First-principles data

Crystal	Method	Remark	Dissociative chemisorption energy with respect to the gas-phase reference [eV]
one O2 molecule on free-standing monolayer 1H-MoS2 with one Mo vacancy	r2SCAN+rVV10	r2SCAN+rVV10 missed its lab check on the few such cases measured; one such state, which may not be the lowest	-1.37
single H2O molecule on free-standing graphene with a 6-atom ring vacancy	r2SCAN+rVV10	r2SCAN+rVV10 missed its lab check on the few such cases measured; one such state, which may not be the lowest	-6.91